DFT results

formula	case	theory	remark	result
bare TiN(100)	Mo(CO)6 adsorbed on a full inhibitor layer of trimethoxy(propyl)silane (bound by Si(nPr)(OMe)3 → SiC5H13O2* + CH3O*; 1.7 per nm²), less one molecule per cell,, 1.78 nm² cell	optB88-vdW//r2SCAN+rVV10	not checked against measurements; the adsorbed precursor has a lower state, perhaps behind a barrier	molecular adsorption energy (negative if bound) -1.15 eV
bare Mo(110)	reaction MoF6 → MoF4* + F* + F* at a full inhibitor layer of pyridine (bound by pyridine → C5H4N* + ½ H2; 4.6 per nm²), 1.54 nm² cell, gas at 10 Pa	transition-state theory on rev-vdW-DF2//r2SCAN+rVV10	not checked against measurements; each molecule is taken to wait as the bound ion; from a constrained structure, not a true saddle; the inhibitors move aside, over an unknown barrier; the top may be a constrained point on the way into the layer; with estimated vibrations	log10 of the reverse rate constant in s⁻¹ (400 °C) 8.4
pristine W(110)	reaction HfCl4 → HfCl3* + Cl* at a full inhibitor layer of benzoic acid (bound by PhCOOH → C7H5O2* + ½ H2; 2.0 per nm²), less one molecule per cell,, 1.48 nm² supercell	r2SCAN+rVV10	-	reacting Hf-Cl distance at the transition state 3.11 Å; reacting Hf-W distance at the transition state 3.00 Å; reacting Cl-W distance at the transition state 2.58 Å
pristine Cu(111)	reaction Cu(dmap)2 → Cu(dmap)* + dmap* (Cu(dmap)2 = bis(1-dimethylamino-2-propoxo)copper), 1.48 nm² supercell	RPBE//r2SCAN+rVV10	r2SCAN+rVV10 missed its lab check on barriers; a higher saddle may lie on the way; a lower, reacted state exists	activation barrier (from the adsorbed state) 0.64 eV
pristine Ru(0001)	H2O adsorbed on a full inhibitor layer of benzenethiol (bound by PhSH → C6H5S* + ½ H2; 1.9 per nm²), 1.57 nm² supercell	rev-vdW-DF2//r2SCAN+rVV10	r2SCAN+rVV10 missed its lab check on layers' densities and losses	molecular adsorption energy (negative if bound) -0.33 eV
amorphous HfO2 with 6.7 OH per nm²	HfCl4 adsorbed on a full inhibitor layer of dichlorodimethylsilane (bound by SiMe2Cl2 + H* → SiC2H6Cl* + HCl; 3.3 per nm²), 1.19 nm² cell	transition-state theory on optB88-vdW//r2SCAN+rVV10	not checked against measurements; one patch of a glass that a learned potential made; with estimated vibrations	Arrhenius activation energy of molecular desorption (250 °C) 0.81 eV; log10 of the rate constant of molecular desorption in s⁻¹ (150 °C) 8.6; log10 of the rate constant of molecular desorption in s⁻¹ (250 °C) 10.4; log10 of the rate constant of molecular desorption in s⁻¹ (350 °C) 11.7
pristine Co(0001)	reaction CoCp(CO)2 → Co(C5H5)(CO)* + CO* (CoCp(CO)2 = dicarbonyl(cyclopentadienyl)cobalt) at a full inhibitor layer of acetylacetone (enol) (bound by Hacac → C5H7O2* + ½ H2; 2.7 per nm²), less one molecule per cell,, 1.47 nm² supercell	optB88-vdW//r2SCAN+rVV10	not checked against measurements; a structure isn't fully relaxed	reaction energy (from the separated reactants to the adsorbed products) -1.80 eV
amorphous Al₂O₃ with 7.2×10¹⁴ OH/cm²	reaction Ru(acac)3 → Ru(acac)2* + acac* (Ru(acac)3 = tris(acetylacetonato)ruthenium), 2.22 nm² supercell	rev-vdW-DF2//r2SCAN+rVV10	r2SCAN+rVV10 missed its lab check on barriers; one patch of a glass that a learned potential made; the slab has a lower form	transition-state energy (relative to the separated reactants) 0.69 eV; largest barrier from a minimum on the path itself 1.99 eV
Si(100)-(2×1), with one OH and one H on each dimer, and every OH on the same side of the row versus amorphous SiO2 with 4.1 OH per nm²	initial uptake of tetrakis(ethylmethylamido)hafnium with no inhibitor, precursor at 10 Pa	transition-state theory on r2SCAN+rVV10 (no better than guessing on published processes)	this method missed its lab check on sticking probabilities; first steps on ideal surfaces, not a film's selectivity; one patch of a glass that a learned potential made; the slab has a lower form; this approach missed its lab check on selectivity; uptake on SiO2 may be too high; uptake on hydroxylated Si may be too high	log10 of the uptake rate on hydroxylated Si over that on SiO2 (150 °C) 0.0; log10 of the uptake rate on hydroxylated Si over that on SiO2 (250 °C) 0.0; log10 of the uptake rate on hydroxylated Si over that on SiO2 (350 °C) 0.0
amorphous Si3N4 with 4.3 NH2 and 4.3 NH per nm²	bis(hexafluoroacetylacetonato)copper adsorbed, 2.33 nm² cell, gas at 10 Pa	transition-state theory on HSE06-D3(BJ)//r2SCAN+rVV10	not checked against measurements; a lower, reacted state exists; one patch of a glass that a learned potential made; the slab has a lower form	log10 of the equilibrium fractional coverage by the intact molecule, ignoring reactions (250 °C) -0.5
NH₂/OH/NH-terminated amorphous Si₂N₂O (1.7, 3.4 and 3.4 groups/nm², respectively)	methoxo(methyl)bis(methylcyclopentadienyl)hafnium adsorbed, surface cell area 1.18 nm², p = 10 Pa	transition-state theory on r2SCAN+rVV10	not checked against measurements; one patch of a glass that a learned potential made; the slab has a lower form	log10 of the equilibrium fractional coverage by the intact molecule, ignoring reactions (250 °C) -4.9
amorphous SiO₂ with 4.1×10¹⁴ OH/cm²	reaction O-[C3H9Si]* + TiBr4 → O-TiBr3* + [C3H9Si]Br at a full inhibitor layer of (dimethylamino)trimethylsilane (bound by SiMe3(NMe2) + H* → SiC3H9* + C2H7N; 2.8 per nm²), surface cell area 1.45 nm², p = 10 Pa	transition-state theory on HSE06-D3(BJ)//r2SCAN+rVV10	not checked against measurements; one patch of a glass that a learned potential made; the slab has a lower form; with estimated vibrations	log10 of the net rate per site in s⁻¹, ignoring competing reactions (250 °C) -14.4; log10 of the net rate per site in s⁻¹, ignoring competing reactions (400 °C) -11.4; log10 of the net rate per site in s⁻¹, ignoring competing reactions (550 °C) -9.5
Si(100)-2×1:Cl, with a single Cl on every dimer atom	reaction Cl* + Hf(MeCp)2Me(OMe) → Me* + Hf(MeCp)2Cl(OMe) (Hf(MeCp)2Me(OMe) = methoxo(methyl)bis(methylcyclopentadienyl)hafnium), 1.18 nm² supercell	rev-vdW-DF2//r2SCAN+rVV10	r2SCAN+rVV10 missed its lab check on barriers; a lower path may exist; the saddle covers only part of the step	activation barrier (from the adsorbed state) 0.63 eV; transition-state energy (relative to the separated reactants) 0.07 eV
amorphous RuO₂ film on Ru(0001) bearing 3.8 OH/nm² (model of the native oxide on Ru)	reaction [C6H5N]H* + Ru(EtCp)2 → [C6H5N]Ru(EtCp)* + EtCpH (Ru(EtCp)2 = bis(ethylcyclopentadienyl)ruthenium) at a full inhibitor layer of aniline (bound by aniline + OH* → C6H6N* + H2O; 3.8 per nm²), less one molecule per cell,, 1.57 nm² supercell	r2SCAN+rVV10	one patch of a glass that a learned potential made	Bader charge of the reacting N atom at the transition state -1.06 e; Bader charge of the reacting H atom at the transition state 0.27 e; Bader charge of the reacting Ru atom at the transition state 0.98 e; Bader charge of the reacting C atom at the transition state -0.24 e
clean distorted cubic-phase TaN(100)	inhibitor layer of 3-hexyne (bound by hexyne → C6H9* + ½ H2), 1.54 nm² supercell	r2SCAN+rVV10	this method missed its lab check on layers' densities and losses; its electronic state is in doubt	reaction energy per added molecule (from 0 to 0.6 per nm²) -2.40 eV
bare tetragonal W2N(001), of the β-Mo2N type	reaction MoCl5 → MoCl3* + Cl* + Cl* (in which further bonds part too), 1.46 nm² cell	r2SCAN+rVV10	the slab has a lower form	Mo-Cl distance at the transition state (a bond that the reaction breaks) 3.08 Å; lower bound on the transition state's imaginary frequency 105 cm-1; zero-point correction to the transition-state energy (relative to the separated reactants) 0.03 eV